DFT results

compound; space group; method; result
Co2 Pt9 Zn1; P4/mmm, #123; r²SCAN; magnetic moment on the cobalt atom 2.27 Bohr magnetons
Ca3 Cr2 La1 O12 Ti2; P1, #1; r2SCAN+U; "average QTAIM charge of Ca 1.61 e; average QTAIM charge of La 2.14 e; average QTAIM charge of Cr 1.99 e; average QTAIM charge of Ti 2.36 e; average QTAIM charge of O -1.30 e"
Ca1 O4 S1; Pmn2_1, #31; r²SCAN; "conduction-band density-of-states effective mass 0.51 m_0; effective density of states in the conduction band at 300 K 9.2e+18 cm⁻³; energy separation between the two lowest conduction bands 1.03 eV; mh 3.5 m_0; density-of-states mass md* for holes 4.7 m_0; Nv at 300 K 2.5e+20 cm⁻³"
Re4 Si7; Cm, #8; r²SCAN; ΔEf -0.42 eV per atom
RbBe2MoF8; R-3; r2SCAN+U shifted to the HSE06 gap; "ordinary-ray index of refraction at a wavelength of 589 nm 1.46; refractive index for 589 nm light polarised parallel to the c-axis 1.47"
Rb2Ni2CoS4; Fmmm; r²SCAN; net magnetization 0.11 Bohr magnetons per atom
Ge1 Zn2; Fm-3m, #225; r²SCAN; "shear modulus μ 23.5 GPa; E 63.8 GPa; transverse contraction ratio 0.36; mass density 6.37 g/cc; bulk modulus of elasticity 74.4 GPa; Ranganathan–Ostoja-Starzewski anisotropy index 0.81"
Cs2 K1 Po4 Ta1; I-42m, #121; r2SCAN+rVV10; volume per atom 45.8 Å^3/atom